Simulation summary

When Nb vacancy in AgNb3O8 (Ibam) (site 8j at 0.25 0.23 0) is calculated with HSE06, the transition level ε(1-/3-) measured from the VBM is 1.46 eV, the transition level ε(1-/3-) measured down from the CBM is 1.58 eV, the transition level ε(3-/5-) measured from the VBM is 1.60 eV and the transition level ε(3-/5-) measured down from the CBM is 1.44 eV.

When an ordered Zr2Ge0.5Si0.5(001) slab (P4/mcc, No. 124) (terminated by a half-occupied layer of GeSi, with 4 Zr beneath) is calculated with r²SCAN, the WF is 4.3 eV.

When interstitial oxygen in Ca2Al2O5 (Fmmm, No. 69) is calculated with r2SCAN with HSE06 band edges (remark: further charges may be stable), the number of unpaired electrons in the 0 charge state is 0.00, the number of unpaired electrons in the -1 charge state is 1 and the number of unpaired electrons in the -2 charge state is 0.00.

We ran r2SCAN+rVV10 with HSE06 band edges on As on Se's site in As2Se3 (P-1) (site 2i at 0.23 0.38 0.24) and found that its ZPL energy for electron capture by the 0 charge state is 1.01 eV, its relaxation energy E_rel (electron capture, initial charge 0) is 0.25 eV, its avg. phonon energy (e⁻ capture at q = 0) is 14 meV, its HR factor S, lower limit (e⁻ capture, charge state 0) is 18.1, its classical barrier for nonradiative electron capture in the 0 charge state is 0.56 eV and its peak photon energy emitted if electron capture by the 0 charge state is radiative is 0.75 eV.

We ran r²SCAN on Rb2TbYO4 (P-3m1, No. 164) and found that its Tb–O nearest-neighbor distance is 2.32 Å, its Y–O nearest-neighbor distance is 2.32 Å and its Rb–O nearest-neighbor distance is 2.91 Å.

We ran r2SCAN+rVV10 on the (100) surface of BaMgBiF (P4/nmm) (ending in BaMgBiF over BaMgBiF, from the bulk band edges) and found that its ionization potential is 3.6 eV.

When interstitial oxygen in pyrophyllite dehydroxylate (Al2Si4O11) is calculated with r2SCAN+rVV10 with HSE06 band edges (remark: further charges may be stable), the no-phonon line energy for hole trapping by the defect in charge state -2 is 3.64 eV, the relaxation energy E_rel (hole capture, initial charge -2) is 1.48 eV, the PL band maximum ħω_max for radiative capture of a VBM hole in charge state -2 is 2.16 eV and the emission bandwidth at 300 K for hole capture by a center of charge -2 is 0.75 eV.

We ran r2SCAN+rVV10 on the (103) surface of GeS (Pmma) (ending in S over Ge) and found that its average surface stress (fxx + fyy)/2 (positive in tension) is 0.0 N/m.

When a B2 TiIr(111) slab (terminated by a half-occupied layer of Ti, with Ir beneath) is calculated with r²SCAN, the displacement of surface titanium atoms away from the middle of the slab is -0.21 Å.

We ran r2SCAN with HSE06 band edges on a magnesium dopant on an aluminum site in YAlO3 (Pnma, No. 62) (remark: further charges may be stable) and found that its ZPL energy for electron capture by the 0 charge state is 6.41 eV, its relaxation energy E_rel (electron capture, initial charge 0) is 1.23 eV, its avg. phonon energy (e⁻ capture at q = 0) is 66 meV, its HR factor S, lower limit (e⁻ capture, charge state 0) is 18.7, its classical barrier for nonradiative electron capture in the 0 charge state is 5.45 eV and its peak photon energy emitted if electron capture by the 0 charge state is radiative is 5.18 eV.

When a chlorine dopant on a sulfur site in PtS2 (R-3m, No. 166) is calculated with r2SCAN+rVV10 with HSE06 band edges, the no-phonon line energy for hole trapping by the defect in charge state 0 is 1.12 eV, the relaxation energy E_rel (hole capture, initial charge 0) is 0.41 eV, the mean energy of the phonons coupled to hole capture by a centre of charge 0 is 27 meV, the lower-bound estimate of the Huang–Rhys parameter S for hole trapping in charge state 0 is 15.0, the ΔEb (classical, nonradiative hole capture, q = 0) is 0.31 eV and the PL band maximum ħω_max for radiative capture of a VBM hole in charge state 0 is 0.71 eV.

When a Sr2GeO4(010) slab (P21/c, No. 14) (terminated by a half-occupied layer of Sr, with O beneath) is calculated with r²SCAN, the γ_surf is 0.9 J m-2.